Formula & Functional & Nearest-neighbour distance to Zn at the preferred adsorption site [Å] & Perpendicular height over the clean surface's highest atom, in the most favorable site [Å] & Bader charge q in the most favorable site [e] & Adatom spin moment magnitude (Hirshfeld) at the preferred adsorption site [μ_B] \\
\hline
a single Si adatom on Zn(0001) & r²SCAN+rVV10 & 2.43 & 1.85 & -0.19 & 0.00 \\